## La8Ge5As (I-4, #82), neutral Ge vacancy (site 2 of 2), simulation box of 28 atoms
r²SCAN+SOC results
density of states within about 0.4 eV of the Fermi energy: 0.791 states/eV per atom